Calculated properties

PBE+U gives a (11-20)-oriented CoAlO3 surface (R-3) (7.2 Å film) an ionisation energy of 6.3 eV.
PET-OMat-S (machine-learned potential) predicts that a gallium-on-germanium substitution (Ga_Ge) in Cu2FeGeS4 (I-42m) (1 in 4) has a substitution energy E_sub of -1.0 eV.
PBE predicts that a (010)-oriented NiFe surface (Cmmm) (21.5 Å film) has a mean distance to the closest neighbouring atom of 2.497 Å, a height difference between the highest and lowest nuclei in the film of 19.66 Å and a minimum atomic pair distance r_min of 2.465 Å.
PBE predicts that the (001) surface of ZrGeO4 (I41/a) (7.9 Å film) has a CBM depth below vacuum of 3.5 eV.
PBE+D3(BJ) gives a freestanding sheet of WMoS3Se (Cm) (1 layer) (remark: doubtful) an electron effective mass m* of 0.47 mₑ.
Measurements on CaWO4 (I41/a) find a formation enthalpy of -392.5 kcal/mol, or -2.837 eV/atom (298 K). PBE predicts that scheelite-type calcium tungstate has a ΔEf of -2.7 eV/atom.
AM05 predicts that a neutral Ge vacancy (next to 2 S and 2 Te) in Ge4STe3 (Pm) (32-atom cell) has a theoretical largest energy gap near the Fermi level of 0.589 eV and a theoretical occupied-unoccupied gap of 0.000 eV.
PBE predicts that a (001)-oriented MoSBr surface (F-43m) (15.1 Å film) has a specific surface energy of 0.2 J m⁻².
PBEsol predicts that Na2SrCdSb2 (Pmc21) has a lattice constant a of 4.747 Å, a b lattice parameter of 9.080 Å, a unit-cell edge length c of 8.002 Å, a mass density of 4.714 g/cm³, a mean distance to the closest neighbouring atom of 3.069 Å and an average bond length from Sr to its 16 closest atoms of 3.714 Å.
PET-OMAD-S (machine-learned potential) predicts that a (010)-oriented AgCuAl2 surface (Cm) (8.9 Å film) has a specific surface energy of 1.2 J m⁻².
r2SCAN+rVV10 predicts that a (001)-oriented alpha-Sr2VO4 surface (I4/mmm) (12.6 Å film) has a density of electronic states g(E) within roughly 0.2 eV on either side of the Fermi level of 0.335 states/eV per atom, a near-EF spin polarization of 97.97 % and a largest local magnetic moment (spin contribution) of 0.985 μ_B.
Measurements on bulk GaP (sphalerite, F-43m) find a band gap of 2.24 eV (298 K). PBE+D3(BJ) gives a (110)-oriented zinc blende gallium phosphide surface (5.8 Å film) a theoretical band gap Eg of 0.4 eV.
PBE+D3(BJ) predicts that a freestanding sheet of WSSe (P-3m1) (4 layers) has a CBM depth below vacuum of 4.3 eV.
PBEsol predicts that Li2Ga2TeSe3 (Fmm2) has a mass density of 4.408 g/cm³, a mean distance to the closest neighbouring atom of 2.477 Å, a lattice constant a of 7.889 Å, a b lattice parameter of 8.064 Å, a unit-cell edge length c of 12.27 Å and an average bond length from Se to its 4 closest atoms of 2.478 Å.
PBE predicts that a neutral aluminum-on-arsenic antisite defect (Al_As) in cubic aluminum arsenide (54-atom cell, Al-rich) (remark: doubtful) has a ΔEf of 2.6 eV.
PBEsol gives CuAgBr2 (R3m) a lattice constant a of 4.067 Å, a unit-cell edge length c of 21.05 Å, a mass density of 5.472 g/cm³, a mean distance to the closest neighbouring atom of 2.477 Å and a minimum atomic pair distance r_min of 2.420 Å.
PBE+D3(BJ) gives Cu2TeSe (P3m1) a volume per atom of 22 Å3/atom.
PBE predicts that a (11-20)-oriented Be2YN2Br surface (P-6m2) (4.7 Å film) (remark: doubtful: the cells may differ in a second way, such as a distortion that only some of them made, so their differences needn't come from the stated change) has a CBM depth below vacuum of 2.9 eV.
r2SCAN predicts that the neutral magnesium self-interstitial (Mg_i) in MgSc (R-3m) (32-atom cell) has a density of electronic states g(E) within roughly 0.4 eV on either side of the Fermi level of 0.865 states/eV per atom.
r2SCAN predicts that a (001)-oriented ruthenium diselenide surface (Pa-3) (11.9 Å film) has a CBM depth below vacuum of 4.5 eV.
MACE-MPA-0 (machine-learned potential) gives a (11-20)-oriented Pb2SeTe surface (R-3m) (8.8 Å film) a specific surface energy of 0.2 J m⁻².
HSE06 predicts that a freestanding sheet of chromium tribromide has a CBM depth below vacuum of 4.6 eV.
PBEsol gives a tellurium-on-bromine substitution (Te_Br) in CsCl-type cesium bromide (1 in 16) a net μ_spin per cell of 1 μ_B and a largest local magnetic moment (spin contribution) of 0.331 μ_B.
r2SCAN predicts that a (100)-oriented hafnium titanate surface (Pmma) (7.8 Å film) has an ionisation energy of 7.0 eV.